We ran LAK on r²SCAN geometries on an O atom (bonded to 3 In at 2.02 to 2.12 Å) in low-density amorphous InGaZnO4 (4.75 g/cm³) (melt-quench model no. 3, without defects) (remark: such values missed their lab check; a learned potential made the glass) and found that its electric quadrupole coupling constant C_Q of the O-17 nucleus is 3.41 MHz.

We ran rev-vdW-DF2 on solid Cr(C8H10)(CO)3 (C8H10 has SMILES Cc1cccc(C)c1) (crystalline molecular solid, P21/m symmetry, primitive-cell Z = 2) (remark: this method missed its lab check on differences between like compounds; this functional's sublimation energies depend on the pseudopotentials) and found that its sublimation energy at 0 K without ZPE is 106.4 kJ/mol, its Δ_subH at 298 K is 100.4 kJ/mol, its E(unrelaxed isolated molecule) − E(crystal per molecule) is 109.1 kJ/mol and its molecular relaxation energy (gas-phase minimum minus isolated molecule at its crystal geometry) is -2.7 kJ/mol.

When a Si dangling bond (backed by two Si and one O) near the interface of SiO2 on Si(001) (model 3) (0.8 Å into the Si from interface 2) is calculated with HISS (remark: one site in one model; the same calculation in HSE06 failed its lab check), the effective correlation energy U (negative for negative-U behavior), charge state 0 is 1.04 eV.

We ran PBEsol on r²SCAN+rVV10 geometries on a (001) superlattice of anatase TiO2 and SnO2 (1 and 1 cation planes in turn, stress-free, space group I-4m2, the ideal anatase cell's axes a ≤ b) (remark: not checked against measurements) and found that its mean Born effective charge Z*_aa of Sn is 4.00 e, its bb component of the Born effective charge tensor averaged over Sn sites is 4.00 e, its mean Sn Born charge Z* parallel to the c axis is 4.58 e, its mean Born effective charge Z*_aa of Ti is 6.47 e, its bb component of the Born effective charge tensor averaged over Ti sites is 6.47 e and its mean Ti Born charge Z* parallel to the c axis is 5.13 e.